CuAu-ordered GaAlAs2 (P-4m2), Sb on As's site, an ordered alloy, with the pure elements as reservoirs / r2SCAN with HSE06 band edges (remark: not checked against measurements) / formation energy (E<sub>F</sub> = E<sub>g</sub>/2): 0.82 eV / equilibrium charge state for a mid-gap Fermi level: 0.00 e